First-principles data

GAM gives ordered PbSe0.5Te0.5 (R-3m, no. 166) a ΔE vs. Imma order of -9.773 meV/atom.
r2SCAN gives ordered ZrSe0.5S0.5 (Aem2, no. 39) (remark: doubtful: it includes the strain energy of another functional's geometry) a ΔE vs. Imma order of -7.680 meV/atom.